Simulation summary

PBEsol run on Si: silicon with 1 C, 2 N and 1 H added, and 1 Si removed, in charge state +1, structure 1c89d8 finished: energy from the start = -0.59 eV